DFT results

* Hf<sub>3</sub>MnFe<sub>8</sub> (space group R3m, #160): r2SCAN d ln M/d ln V 0.92, bulk modulus under hydrostatic loading 156 GPa